{"formula": "L12 Pt₃Zn", "sg": "Pm3̄m, No. 221", "case": "(111) slab, 6.7-Å-thick slab", "xc": "PBEsol", "work function φ [eV]": 5.31}